Computed values

AM05 predicts that a Lu$_\text{Nb}$ center in L12 NbRu$_{3}$ (space group Pm$\bar{3}$m, cubic) (1 out of 8) has an electronic density of states near the Fermi level (within about 0.4 eV) of 1.179 states/eV per atom.
AM05 predicts that a N$_\text{Se}$ center (next to 1 Ga and 3 Ni) in Ni$_{5}$GaSe$_{8}$ (space group I$\bar{4}$m2, tetragonal) (1 out of 16) has an electronic density of states near the Fermi level (within about 0.4 eV) of 0.624 states/eV per atom.
N12 predicts that Ni substituting for Si (4-fold site) in ScPt2Si2 (space group P4/nmm) (1 in 16) has an electronic density of states near the Fermi level (within about 0.4 eV) of 0.542 states/eV per atom.
HISS gives Nb4Ru (space group P-1) an electronic density of states near the Fermi level (within about 0.4 eV) of 0.563 states/eV per atom.
HSE predicts that ordered Hf$_{1.5}$Zr$_{0.5}$N (space group P$\bar{3}$m1, trigonal) has an electronic density of states near the Fermi level (within about 0.4 eV) of 0.481 states/eV per atom.
GGA-PBEsol gives a Na$_\text{Ge}$ center in Hf$_{3}$Ge$_{2}$ (space group P4/mbm, tetragonal) (1 out of 12) an electronic density of states near the Fermi level (within about 0.4 eV) of 0.709 states/eV per atom.
GGA-PBEsol predicts that a neutral v$_\text{O}$ center (2-fold site) in Sr$_{3}$Cr$_{2}$O$_{8}$ (space group R$\bar{3}$m, rhombohedral) (26-site supercell) (remark: doubtful: the cell isn't fully relaxed) has an electronic density of states near the Fermi level (within about 0.4 eV) of 0.435 states/eV per atom, a near-E$_{F}$ spin polarization of 85.26 %, a cell spin magnetic moment of 4 μB and a maximum atom-resolved spin moment of 0.842 μB.
HSE12s predicts that a Zn$_\text{Co}$ center (site 3 of 7) in FeCo$_{7}$Ni$_{2}$ (space group P3m1, trigonal) (Zn doping level: 14.3%) (remark: doubtful: the run may have ended in a false, metastable or unconverged electronic or spin state) has an electronic density of states near the Fermi level (within about 0.4 eV) of 0.380 states/eV per atom, a near-E$_{F}$ spin polarization of -45.70 %, a cell spin magnetic moment of 15.68 μB and a maximum atom-resolved spin moment of 3.145 μB.